[HSE06] baddeleyite (ZrO₂), cobalt substituting for zirconium (Co_Zr), charge 0, spin 5/2, about C1 symmetry, nucleus: O with 1 Co at 1.84 Å and 2 Zr at 2.11 to 2.18 Å, 1.84 Å from the atom with the most spin: principal ¹⁷O hyperfine value (smallest in size) = -10.6 MHz, principal ¹⁷O hyperfine value (middle in size) = -19.9 MHz, principal ¹⁷O hyperfine value (largest in size) = -21.6 MHz, core-polarization part of the isotropic ¹⁷O hyperfine coupling = 8.62 MHz
[HSE06] monoclinic HfO2 [P21/c], Al on Hf's site next to interstitial Cu, charge -1, spin 1/2, about C1 symmetry, nucleus: O with 4 Hf at 2.13 to 2.28 Å, 3.04 Å from the atom with the most spin (remark: this charge is never the stable one): principal ¹⁷O hyperfine value (smallest in size) = -6.08 MHz, principal ¹⁷O hyperfine value (middle in size) = -6.22 MHz, principal ¹⁷O hyperfine value (largest in size) = -27.2 MHz, core-polarization part of the isotropic ¹⁷O hyperfine coupling = 5.14 MHz
[HSE06] alpha-Al₂O₃, complex of zinc substituting for aluminum and zinc substituting for aluminum (Zn_Al–Zn_Al), charge +1, spin 3/2, about C1 symmetry, nucleus: O with 3 Al at 1.89 to 1.96 Å and 1 Zn at 2.14 Å, 2.48 Å from the atom with the most spin (remark: the ground state is unsure): principal ¹⁷O hyperfine value (smallest in size) = 10.9 MHz, principal ¹⁷O hyperfine value (middle in size) = 11.3 MHz, principal ¹⁷O hyperfine value (largest in size) = -57.9 MHz, core-polarization part of the isotropic ¹⁷O hyperfine coupling = 19.5 MHz
[HSE06] quartz (SiO₂) [P3₂21, No. 154], complex of magnesium substituting for silicon and sodium in an interstitial position (Mg_Si–Naᵢ), charge 0, spin 1/2, about C1 symmetry, nucleus: O with 2 Si at 1.62 Å, 2.6 Å from the atom with the most spin: principal ¹⁷O hyperfine value (smallest in size) = -2.93 MHz, principal ¹⁷O hyperfine value (middle in size) = -3.00 MHz, principal ¹⁷O hyperfine value (largest in size) = -20.5 MHz, core-polarization part of the isotropic ¹⁷O hyperfine coupling = 4.60 MHz
[HSE06] rutile TiO₂, vanadium substituting for titanium, charge 0, spin 1/2, about C2v symmetry, nucleus: O with 1 V at 1.73 Å and 2 Ti at 2.11 to 2.12 Å, 1.73 Å from the atom with the most spin (remark: its structure isn't quite that of the measured centre): principal ¹⁷O hyperfine value (smallest in size) = 5.78 MHz, principal ¹⁷O hyperfine value (middle in size) = 8.09 MHz, principal ¹⁷O hyperfine value (largest in size) = 15.4 MHz, core-polarization part of the isotropic ¹⁷O hyperfine coupling = -8.94 MHz
[HSE06] ordered Hf₀.₅Zr₀.₅O₂ [Pc, No. 7], yttrium substituting for hafnium (Y_Hf), polar orthorhombic phase, Hf and Zr in alternate (001) planes, charge 0, spin 1/2, about C1 symmetry, nucleus: O with 1 Hf at 2.02 Å, 1 Zr at 2.14 Å and 1 Y at 2.43 Å, 2.36 Å from the atom with the most spin (remark: a lower, rearranged state exists; the defect's images may have set the spin's place): principal ¹⁷O hyperfine value (smallest in size) = 13.5 MHz, principal ¹⁷O hyperfine value (middle in size) = 14.5 MHz, principal ¹⁷O hyperfine value (largest in size) = -144 MHz, core-polarization part of the isotropic ¹⁷O hyperfine coupling = 45.4 MHz
[HSE06] β-Ga₂O₃, complex of iron substituting for gallium and zinc substituting for gallium (Fe_Ga–Zn_Ga), charge 0, spin 2, on the Ga site with 4 O at a mean 1.84 Å and the Ga site with 6 O at a mean 2.00 Å, about C1 symmetry, nucleus: O with 3 Ga at 1.88 to 2.12 Å and 1 Fe at 1.99 Å, 1.99 Å from the atom with the most spin: principal ¹⁷O hyperfine value (smallest in size) = -6.49 MHz, principal ¹⁷O hyperfine value (middle in size) = -7.98 MHz, principal ¹⁷O hyperfine value (largest in size) = -11.1 MHz, core-polarization part of the isotropic ¹⁷O hyperfine coupling = 0.83 MHz
[HSE06] periclase (MgO), complex of sodium substituting for magnesium and titanium substituting for magnesium (Na_Mg–Ti_Mg), charge -1, spin 1, about C2v symmetry, nucleus: O with 5 Mg at 2.03 to 2.10 Å and 1 Ti at 2.20 Å, 2.2 Å from the atom with the most spin, mean of 2 alike: principal ¹⁷O hyperfine value (smallest in size) = -0.36 MHz, principal ¹⁷O hyperfine value (middle in size) = -0.61 MHz, principal ¹⁷O hyperfine value (largest in size) = 4.65 MHz, core-polarization part of the isotropic ¹⁷O hyperfine coupling = 1.57 MHz
[HSE06] bixbyite Y₂O₃, iron substituting for yttrium (Fe_Y), charge -1, spin 2, on the Y site with 6 O at a mean 2.28 Å, about Ci symmetry, nucleus: O with 3 Y at 2.22 to 2.28 Å and 1 Fe at 2.30 Å, 2.3 Å from the atom with the most spin, mean of 4 alike: principal ¹⁷O hyperfine value (smallest in size) = -4.85 MHz, principal ¹⁷O hyperfine value (middle in size) = -5.55 MHz, principal ¹⁷O hyperfine value (largest in size) = -9.43 MHz, core-polarization part of the isotropic ¹⁷O hyperfine coupling = 0.91 MHz
[HSE06] rutile GeO2 [P42/mnm], Ag on Ge's site, charge -1, spin 1, about D2h symmetry, nucleus: O with 2 Ge at 1.82 to 1.84 Å and 1 Ag at 2.06 Å, 2.06 Å from the atom with the most spin, mean of 4 alike: principal ¹⁷O hyperfine value (smallest in size) = -26.2 MHz, principal ¹⁷O hyperfine value (middle in size) = -26.6 MHz, principal ¹⁷O hyperfine value (largest in size) = -71.9 MHz, core-polarization part of the isotropic ¹⁷O hyperfine coupling = 12.0 MHz
[HSE06] antiferrodistortive SrTiO₃, molybdenum substituting for titanium (Mo_Ti), charge +1, spin 1/2, about C1 symmetry, nucleus: O with 1 Ti at 1.93 Å, 1 Mo at 2.00 Å and 2 Sr at 2.70 to 2.76 Å, 2.0 Å from the atom with the most spin (remark: some of the distortion may be the host's own): principal ¹⁷O hyperfine value (smallest in size) = 6.06 MHz, principal ¹⁷O hyperfine value (middle in size) = 7.37 MHz, principal ¹⁷O hyperfine value (largest in size) = -11.2 MHz, core-polarization part of the isotropic ¹⁷O hyperfine coupling = 3.67 MHz
[HSE06] sinoite (Si₂N₂O), complex of boron substituting for silicon and nitrogen on the oxygen site (B_Si–N_O), charge -1, spin 1/2, about C1 symmetry, nucleus: O with 2 Si at 1.61 to 1.63 Å, 5.01 Å from the atom with the most spin: principal ¹⁷O hyperfine value (smallest in size) = -2.54 MHz, principal ¹⁷O hyperfine value (middle in size) = -2.60 MHz, principal ¹⁷O hyperfine value (largest in size) = -3.78 MHz, core-polarization part of the isotropic ¹⁷O hyperfine coupling = 0.21 MHz
[HSE06] tetragonal rutile SnO₂, ruthenium substituting for tin (Ru_Sn), charge 0, spin 1, about D2h symmetry, nucleus: O with 1 Ru at 2.01 Å and 2 Sn at 2.07 Å, 2.01 Å from the atom with the most spin, mean of 4 alike: principal ¹⁷O hyperfine value (smallest in size) = 2.74 MHz, principal ¹⁷O hyperfine value (middle in size) = 4.46 MHz, principal ¹⁷O hyperfine value (largest in size) = -13.8 MHz, core-polarization part of the isotropic ¹⁷O hyperfine coupling = 3.70 MHz
[HSE06] tetragonal HfSiO₄ [I4₁/amd, No. 141], cobalt substituting for hafnium (Co_Hf), charge -1, spin 2, about C2v symmetry, nucleus: O with 1 Si at 1.63 Å, 1 Co at 2.07 Å and 1 Hf at 2.23 Å, 2.07 Å from the atom with the most spin, mean of 2 alike: principal ¹⁷O hyperfine value (smallest in size) = -16.9 MHz, principal ¹⁷O hyperfine value (middle in size) = -18.8 MHz, principal ¹⁷O hyperfine value (largest in size) = -27.8 MHz, core-polarization part of the isotropic ¹⁷O hyperfine coupling = 3.04 MHz